DFT results

1. InIr2Ta in P4/mmm, in the TaCo2In lattice: HSE density of states N(E) averaged over approximately EF ± 0.2 eV 0.628 states/eV per atom, average electron speed at the Fermi level 5.608 10⁵ m/s